Ti<sub>3</sub>SrBa<sub>2</sub>O<sub>9</sub> [Pm, #6] by HSE → theoretical largest energy gap near the Fermi level 3.566 eV, theoretical highest occupied to lowest unoccupied eigenvalue gap 3.566 eV
In<sub>4</sub>Sb<sub>3</sub>As [P-43m, #215], Pb incorporated on the In sublattice (PbIn), 1-in-16 replacement by PBE+rVV10L (remark: doubtful) → net spin magnetisation per cell 0.246 Bohr magnetons, highest spin magnetic moment among all atomic sites 0.026 Bohr magnetons
Pb<sub>3</sub>CdRh<sub>2</sub> [Fmm2, #42] by MACE-MPA-0 (machine-learned potential) → E<sub>form</sub> -0.09 eV per atom
vacancy-ordered double perovskite rubidium hexachlorostannate by GGA-PBEsol → E<sub>form</sub> -1.55 eV per atom [experiment: formation enthalpy -1529 kJ/mol (single crystal, 298 K)]
AlGaAs<sub>2</sub> [Cm, #8], neutral As monovacancy (VAs) (site 6 of 8), relative to the pure elements, supercell of 32 atoms by r²SCAN (remark: doubtful: it includes the strain energy of another functional's geometry) → defect formation energy 4.01 eV
PtSn<sub>2</sub>SSe<sub>5</sub> [P3m1, #156], As incorporated on the S sublattice (AsS), 1-in-4 replacement by LDA (remark: doubtful: it includes the strain energy of another functional's geometry) → substitutional energy 0.39 eV
PdNiSi2 [Pmc21], (010) surface, 11.7 Å film by MACE-MPA-0 (machine-learned potential) → γ<sub>surf</sub> 1.66 J m-2
Be<sub>3</sub>CdSSe<sub>3</sub> [R3m, #160], I incorporated on the S sublattice (IS), 1-in-4 replacement by GGA-PBEsol → length of lattice vector a 7.628 angstrom, length of lattice vector c 9.198 angstrom, average bond length at the dopant site (3 nearest neighbors) 2.653 angstrom, ΔV<sub>atom</sub>/V<sub>atom</sub> 3.011 %